Crystal	Space group	System	Functional	Result
SrSn3Se4	Cmmm	(010) surface, ending in half a plane of Sn2Se2 over SrSnSe2	r²SCAN+rVV10	outward relaxation of surface Sn atoms relative to the slab center -0.45 Å; outward relaxation of surface Se atoms relative to the slab center -0.06 Å
lanthanum nickel antimonide (LaNiSb)	No. 194	(10-10) surface plane, outermost layer NiSb, subsurface 2 La	r²SCAN	outward relaxation of surface Ni atoms relative to the slab center -0.44 Å; outward relaxation of surface Sb atoms relative to the slab center 0.00 Å
Sr2PtIrO6	C2/m	(100) surface, ending in Sr over O	r²SCAN	outward relaxation of surface Sr atoms relative to the slab center -0.45 Å
C16H12CdCl2N4O2	No. 15	(10-1) surface plane, outermost layer H, subsurface H (out of CH), half a layer of C, C (out of CH), H (out of CH), half a layer of C, C (out of CH), H and C	r²SCAN+rVV10	outward relaxation of surface H atoms relative to the slab center 0.04 Å